Computed values

crystal; space group; functional; mixing energy relative to Ga₄PAsSb₂ and Al₄PAsSb₂ in the Amm2 structure [meV per atom]; G_Hill [GPa]; modulus of elasticity (Hill average) [GPa]; frequency of the highest optical mode at Γ in the computed cell [cm^-1]; Voigt-Reuss-Hill Poisson ratio ν_VRH; empirical Vickers hardness estimate [GPa]
Al2Ga2PAsSb2; Amm2; DFT (LDA); 4.334; 39.16; 98.25; 386.3; 0.254; 5.914